r2SCAN+rVV10 run on GeSe [R-3m] finished: calculated density = 5.09 g cm⁻³, signed distance to the hull of all other phases (positive above) = 49 meV per atom, atomisation energy per atom = 3.57 eV per atom; vs measured: GeSe (Pnma): cohesive energy = 642 kJ/mol (heats of formation); GeSe (orthorhombic, Pnma): density = 5.6 g/cm³ (298 K)
DFT-r2SCAN run on Ba₂TiNb₄O₉ [P4/mmm, #123] finished: mean atomic volume = 13 Å^3/atom
DFT-HSE06 run on ReOs₆Ir [Pmm2, #25] finished: theoretical energy band gap = 0.0 eV
HSE06+D3 run on AgGaP₂Se₆ [P-31c, #163] finished: magnetic moment per atom = 0.0 Bohr magnetons per atom
DFT-r2SCAN run on alpha-copper indium diselenide finished: magnetic moment per atom = 0.0 Bohr magnetons per atom
DFT-r2SCAN run on Ca₂Lu₃Zn₂N₅ [I4/mmm, #139] finished: mean atomic volume = 14 Å^3/atom
r2SCAN+rVV10 run on K₄Pt [R-3m, #166] finished: spin polarization P of the electric current (P < 0 for minority spin) = 0.00 %, √⟨v_F²⟩ = 4.35 10⁵ m/s, lowest plasma frequency ωp along any direction = 1.70 eV, ρ0λ = 58.9 10⁻¹⁶ Ω m², resistivity–mean free path product along the most favorable axis = 53.3 10⁻¹⁶ Ω m², worst-axis ρλ product = 74.6 10⁻¹⁶ Ω m²
DFT-r2SCAN run on Na₂Cd₃SnO₆ [P3₁12, #151] finished: calculated density = 6.55 g cm⁻³, signed distance to the hull of all other phases (positive above) = 4 meV per atom, atomisation energy per atom = 3.73 eV per atom
r2SCAN+rVV10 run on Os2TaIn [Fm-3m] finished: mean atomic volume = 16 Å^3/atom
r2SCAN+rVV10 run on Cs₃In₁₃As₁₀ [R3m, #160], temperature: 300 finished: max. principal κL (300 K, BTE, r2SCAN) = 1.93 W m⁻¹ K⁻¹, κL (avg., isotopically pure, 300 K, r2SCAN-BTE) = 1.80 W m⁻¹ K⁻¹, four-phonon scattering rate of heat-carrying phonons normalized to their total rate at room temperature (Boltzmann equation, r2SCAN functional) = 10.4 %, Λ at κ_cum/κL = 0.5 (r2SCAN phonon BTE, 300 K) = 72.9 nm, r2SCAN phonon thermal conductivity in the a direction at room temperature from Boltzmann transport theory = 1.73 W m⁻¹ K⁻¹, lattice contribution to the thermal conductivity along b at room temperature (Boltzmann transport, r2SCAN meta-GGA) = 1.73 W m⁻¹ K⁻¹
r2SCAN+rVV10 run on Sn3AsTe2 [P-3m1], (01-13) surface finished: surface energy γ = 0.4 J/m2
a model fitted to full electron-phonon transport (PBEsol, on bands fitted to HSE06's, with spin-orbit coupling) run on Zn₂GaTaN₄ [I-4, #82], carriers: electrons finished: maximum n-type power factor (direction-averaged, from a model fitted to full matrix elements) = 9.6 μW/(cm K²)
DFT-r2SCAN run on Sc₂InN [P6₃/mmc, #194] finished: mean atomic volume = 17 Å^3/atom
DFT-r2SCAN run on MgAl₄SiP₆ [P-42₁m, #113], temperature: 300 finished: lattice thermal conductivity along the c axis at room temperature (BTE, r2SCAN) = 39.30 W m⁻¹ K⁻¹
DFT-r2SCAN run on Fe2Co3Al [Cmmm] finished: formation enthalpy = -0.3 eV per atom
r2SCAN+U with the gap of HSE06, with independent particles run on FeTi₃Nb₂O₁₂ [Pmna, #53], gap: HSE06, wavelength: 248, period: 100, width: 30, height: 150 finished: real part of the film's complex refractive index at 248 nm = 2.63, k_film(248 nm) = 1.38
DFT-HSE06 run on NaNbSiO₅ [Pna2₁, #33] finished: theoretical min. direct gap = 5.17 eV
DFT-r2SCAN run on Y₆FeSb₂ [P-62m, #189] finished: maximum magnetic moment on an individual atom = 2.76 μ_B, μ_0M_s = 0.03 T, absolute value of the spin polarization at EF = 4 %, E(lowest non-FM order) − E(FM) = 55 meV per magnetic atom
DFT-r2SCAN run on Ru3Sn4Sb3 [Im-3m], (111) surface finished: vacuum work function = 4.3 eV
DFT-r2SCAN run on Ti₄NbO₅ [C2/m, #12] finished: calculated density = 5.54 g cm⁻³, signed distance to the hull of all other phases (positive above) = 62 meV per atom, atomisation energy per atom = 6.58 eV per atom, total density of states (TDOS) at EF = 0.41 per eV per atom
DFT-r2SCAN run on ThIrSb [F-43m, #216] finished: mean atomic volume = 25 Å^3/atom
DFT-r2SCAN run on scandium monoselenide [P6₃/mmc, #194] finished: formation enthalpy = -1.8 eV per atom
DFT-r2SCAN run on Pr2Co2Al [C2/c], (20-1) surface finished: vacuum work function = 3.2 eV
r2SCAN+U run on Tl₃MoF₆ [P2₁/c, #14], gap: HSE06, wavelength: 215, thickness: 500 finished: theoretical Kane parameter Ep for the transition across the lowest direct bandgap = 0.07 eV